Calculations on orthorhombic YTl (space group Cmcm) with derived from the RPA on formation and cohesion (on PBEsol's orbitals) yield an energy of formation of the compound per atom of thallium at the RPA level of -0.89 eV.